Computed values

r²SCAN+rVV10 gives La3Sb2Se [P-3m1, No. 164] an E_f of -1.78 eV per atom.
r²SCAN+rVV10 gives FrZnCmTe3 [Cmcm, No. 63] an E_f of -1.23 eV per atom.
r²SCAN gives Zr4Ta2In3N3 [C2/c, No. 15] an E_f of -1.00 eV per atom.
r²SCAN gives Cu7Te4 [P-3m1, No. 164] an E_f of -0.08 eV per atom.
r²SCAN+rVV10 gives CeGeI6 [C2/m, No. 12] an E_f of -0.88 eV per atom.
r²SCAN predicts that Ti8PdAu3 [P4/mmm, No. 123] has an E_f of -0.39 eV per atom.
r²SCAN predicts that SrAuIn4 [Pmma, No. 51] has an E_f of -0.39 eV per atom.
r²SCAN predicts that Zr3RhS [Cmcm, No. 63] has an E_f of -1.12 eV per atom.
r²SCAN predicts that K3IrF8 [I4/mmm, No. 139] has an E_f of -2.37 eV per atom.
r²SCAN predicts that BaAg2CrS4 [I222, No. 23] has an E_f of -0.95 eV per atom.
r²SCAN+rVV10 gives C14H20N2NaO2P [Cc] an E_f of -0.20 eV per atom.
r²SCAN gives La3Pt4In7 [C2/m] an E_f of -0.88 eV per atom.
r²SCAN predicts that Hf2Hg [I4/mmm, No. 139] has an E_f of -0.17 eV per atom.
r²SCAN gives KNa3Pa2S6 [C2/m, No. 12] an E_f of -1.71 eV per atom.
r²SCAN predicts that Hf4PdGa [I422, No. 97] has an E_f of -0.44 eV per atom.
r²SCAN gives LiEu3(SO4)4 [Pm, No. 6] an E_f of -2.26 eV per atom.
r²SCAN predicts that CaSc2Zn3 [P4/mmm, No. 123] has an E_f of -0.34 eV per atom.
r²SCAN+U gives Mn5Cr4O12 [P-1, No. 2] an E_f of -2.23 eV per atom.
r²SCAN gives CaLaIr4 [F-43m, No. 216] an E_f of -0.66 eV per atom.
r²SCAN+rVV10 predicts that CsAgPuSeS2 [P21/m, No. 11] has an E_f of -1.38 eV per atom.
r²SCAN predicts that Ta3NbC [C2/m, No. 12] has an E_f of -0.33 eV per atom.
r²SCAN gives YZrFe4Si4 [P4/mmm, No. 123] an E_f of -0.56 eV per atom.
r²SCAN gives ordered Mg1.5Cd1.5Rh [P-62m, No. 189] an E_f of -0.30 eV per atom.
r²SCAN predicts that Zr6InSn [P-6m2] has an E_f of -0.34 eV per atom.